Task: estimate the r2SCAN+SOC result for TiO in P-62m (remark: doubtful).
Answer: density of states N(E) averaged over approximately EF ± 0.4 eV 0.147 states/eV per atom

Q: What does DFT (PBEsol) give for CdTa2O6 in C2/m?
A: The D_calc is 7.891 g/cc, the ⟨dNN⟩ is 1.920 Å, the lattice parameter a is 9.981 Å, the length of lattice vector b is 3.791 Å, the cell length c is 7.059 Å and the β (conventional cell) is 116.0 °.

Q: What does DFT (PBEsol) give for Cd6Se5S in P31m, trigonal?
A: The Voigt–Reuss–Hill shear modulus is 15.32 GPa, the Young's modulus E in the Hill approximation is 41.93 GPa, the energy relative to the composition-weighted average of CdSe and CdS in their P63mc forms is 1.688 meV per atom, the Hill-averaged Poisson ratio is 0.369, the longitudinal wave velocity of the polycrystalline aggregate is 3.649 km s⁻¹ and the polycrystalline shear wave velocity is 1.663 km s⁻¹.

Task: estimate the SevenNet-0 (machine-learned potential) result for the V(Ag)^{0} defect in AgAlSeTe in I2_12_12_1, orthorhombic (vs. pure elements, 32 atoms/cell).
Answer: E_form 0.16 eV

Q: What does DFT (PBE) give for ordered Hf0.125Zr0.125Ti0.75O2 in P1, triclinic?
A: The D_calc is 4.536 g/cc, the lattice parameter a is 5.673 Å, the length of lattice vector b is 7.744 Å, the cell length c is 7.893 Å, the average distance d_avg from Hf to the 6 nearest atoms is 2.070 Å and the average distance d_avg from Zr to the 6 nearest atoms is 2.080 Å.

Task: estimate the HSE06@PBE result for BeSnP2 in I-42d, tetragonal.
Answer: calculated lowest direct bandgap 1.680 eV

Task: estimate the revPBE result for the (0001) surface of hcp Li (15.0-Å-thick slab).
Answer: density of states N(E) averaged over approximately EF ± 0.2 eV 0.483 states/eV per atom

Q: What does DFT (PBEsol) give for ordered Cd0.8Zn0.2S0.6Se0.4 in Imm2, orthorhombic?
A: The bulk modulus K is 60 GPa.

Task: estimate the DFT (PBE) result for VAl3O6 in R3, rhombohedral.
Answer: lattice parameter a 4.892 Å and cell length c 13.32 Å

Task: estimate the DFT (PBEsol) result for the (111) surface of diamond-cubic Ge in Fd-3m (16.4 Å film, hydrogen-capped).
Answer: surface energy γ relative to the bulk crystal and gas-phase H2 0.314 J m⁻²

Task: estimate the optB86b-vdW result for Fe in I4/mmm, tetragonal.
Answer: density of states N(E) averaged over approximately EF ± 0.4 eV 1.335 states/eV per atom and maximum local spin moment 1.496 Bohr magnetons
In experiments on Fe (γ, Fm-3m), the ordered moment is 0.7 μB (for Fe, neutron diffraction).

Task: estimate the DFT (PBEsol) result for the (11-20) surface of CaAgGaSb2 in P3m1, trigonal (9.1-Å-thick slab).
Answer: ⟨dNN⟩ 2.758 Å, film thickness (nucleus to nucleus) 7.925 Å and minimum interatomic distance 2.604 Å

Q: What does PBE+D3(BJ) give for Cu in Fm-3m, cubic?
A: The density of states N(E) averaged over approximately EF ± 0.2 eV is 0.295 states/eV per atom and the average Fermi velocity is 11.04 10⁵ m/s.

Q: What does HSE06@PBE give for the (111) surface of antifluorite K2S (16.6-Å-thick slab)?
A: The calculated lowest direct bandgap is 3.225 eV.

Q: What does DFT (PBE) give for the (10-10) surface of Sc2InN3 in P-3m1, trigonal (8.4-Å-thick slab)?
A: The CBM depth below vacuum is 3.47 eV.

Task: estimate the DFT (PBE) result for the Y(Ta) defect in TaMoS4 in P-6m2, hexagonal (1 out of 4).
Answer: density of states N(E) averaged over approximately EF ± 0.4 eV 0.251 states/eV per atom